{"formula": "MgAg3Zn8", "sg": "P3m1", "xc": "DFT-r2SCAN", "Zn–Zn nearest-neighbor distance [Å]": 2.47, "Ag–Zn nearest-neighbor distance [Å]": 2.92, "Mg–Zn nearest-neighbor distance [Å]": 2.95}